With a mean-field microkinetic model on rev-vdW-DF2 (worse than guessing on published processes), we obtain for thermally driven ALD of molybdenum on Mo(110) with [Mo(η5-C5H5)(CO)2(NO)] in the first half-cycle and O2 in the second (doses: 10 Pa for 2 s then 100 Pa for 10 s, with 5 s purges) (remark: this model missed its lab check; the model has no sink for the precursor's carbon, so any that stays limits growth; saturation is unsure, as dense layers rebuild the surface; by-products leave only because the model's crowding weakens their binding; self-limited growth, with solid MoO2 favoured; the cycles swing, perhaps falsely, and their mean is taken) a net Mo growth per cycle at 300 °C of 1.5 atoms/nm² and a net Mo growth per cycle at 400 °C of 2.2 atoms/nm².